Simulation summary

1. Cu5Cr2O10 (space group P-1): HSE theoretical minimum direct energy gap 1.66 eV
2. Ba2BN2Br (space group R-3m): r²SCAN+rVV10 avg. Bader charge (Ba) 1.52 e, avg. Bader charge (B) 2.09 e, avg. Bader charge (N) -2.16 e, avg. Bader charge (Br) -0.81 e
3. SrHfBi2 (space group R-3m): r²SCAN+rVV10 product of resistivity and electron mean free path along the least favourable axis 86.8 ×10⁻¹⁶ Ω m²
4. Ba2Ni7P4 (space group Pmn21): r²SCAN Ba 5d partial density of states at the Fermi level per eV per Ba atom 0.40, Ni 3d partial density of states at the Fermi level per eV per Ni atom 0.74, P 3p partial density of states at the Fermi level per eV per P atom 0.43
5. ScHfInGa (space group P4mm): r²SCAN real part of the dielectric function at 633 nm 4.8, ε2 at 633 nm 19
6. La2Ru2B2C (space group C2/m): r²SCAN interband ε2 at 0.5 eV 33, interband ε2 at 0.75 eV 23, interband ε2 at 1 eV 21, interband ε2 at 1.25 eV 24, interband ε2 at 1.5 eV 20, interband ε2 at 2 eV 14
7. Ba2SrBiO6 (space group P21/c): r²SCAN volume dependence of the magnetic moment, ∂ln m/∂ln V 0.20, bulk modulus under hydrostatic loading 90.9 GPa
8. Hf2TaVGe2 (space group Immm): r²SCAN free-carrier plasma energy without interband screening 4.09 eV, smallest eigenvalue of the unscreened plasma frequency tensor 3.43 eV, lowest plasmon energy ħω_pl 19.44 eV, αs (opaque sample) 44 %, luminous transmittance T_lum for a 10 nm thin film 22 %, spectral width of the hyperbolic regime 0.00 eV
9. C12H8Cl2N2 (space group P21/c): r²SCAN+rVV10 shifted to the HSE06 gap static index of refraction (electronic only) 2.02, high-frequency dielectric constant 4.07, 589 nm refractive index 2.22, long-wavelength birefringence 0.208, birefringence Δn at 589 nm 0.403, Abbe number 4.7
10. Ti2Ag5 (space group I4/mmm): r²SCAN incompressibility 110 GPa
11. KSrNpO4 (space group I4mm): r²SCAN shortest Np–O distance 2.00 Å, shortest Sr–O distance 2.46 Å, shortest K–O distance 2.51 Å
12. Sc5InGa2 (space group I4/mcm): r²SCAN Drude plasma frequency 1.90 eV, root mean square (RMS) electron velocity on the Fermi surface 2.42 ×10⁵ m/s, λ × ρ0 34.7 ×10⁻¹⁶ Ω m², plasma frequency along the direction where it is lowest 1.28 eV, maximum plasma frequency 2.15 eV, ρλ product along the best axis 27.5 ×10⁻¹⁶ Ω m²